DFT results

formula & space group & functional & result \\
\hline
La$_3$AlGe & Fmmm & DFT-r2SCAN & NN Al–Al separation 2.64 Å; shortest La–Ge distance 3.14 Å; NN La–La separation 3.17 Å \\
Ca$_3$Ir$_2$Sn$_4$ & C2/m & DFT-r2SCAN & unscreened free-carrier plasma energy ħω_p 3.09 eV; smallest principal value of unscreened ħω_p 2.24 eV; lowest bulk plasmon energy 13.33 eV; plasmonic figure of merit −ε′/ε″ at 633 nm 0.07; fraction of incident sunlight absorbed by an opaque specimen 47 %; daylight transmittance of a 10 nm film 34 % \\